Simulation summary

According to AM05, PdIn3 (#63) (remark: doubtful: it includes the strain energy of another functional's geometry) has a formation energy of -0.28 eV per atom.
At the DFT-HSE06 level, Sc3Ni4Ge2Si2 (Immm) (remark: doubtful: it includes the strain energy of another functional's geometry) shows a formation energy of -0.88 eV per atom.
At the DFT-PBEsol level, AgAsS (Pnma) shows a formation energy of -0.06 eV per atom.
At the PET-OMat-S+D3(BJ) (machine-learned potential) level, a two-dimensional structure of TeAsCl (#186) (1 layer) shows a formation energy of -0.35 eV per atom.
According to DFT-PBEsol, K2Ir2TeSe3 (Cm) has a formation energy of -0.56 eV per atom.
At the HSE06+D3(BJ) level, Nb2Se3 (#156) (remark: doubtful: it includes the strain energy of another functional's geometry) shows a formation energy of -0.96 eV per atom.
At the DFT-PBEsol level, ordered Mg0.2Zn0.8Se0.8Te0.1S0.1 (#5) (remark: doubtful: it relaxed to a cell whose proportions differ from the given one's by over 8%) shows a formation energy of -0.75 eV per atom.
According to DFT-HSE06, ordered WGe0.8Si1.2 (#107) has a formation energy of -0.18 eV per atom.
At the SevenNet-0 (machine-learned potential) level, Mn8Co (#139) (remark: not the ground state) shows a formation energy of -0.03 eV per atom.
According to rVV10, a sheet of In4Se3S (Pm) (1 layer) has a formation energy of -0.44 eV per atom.
At the DFT-HSE06 level, orthorhombic barium vanadium sulfide (remark: doubtful: it includes the strain energy of another functional's geometry) shows a formation energy of -1.59 eV per atom.
At the optB88-vdW level, HfZrIr2W2 (Imm2) shows a formation energy of -0.50 eV per atom.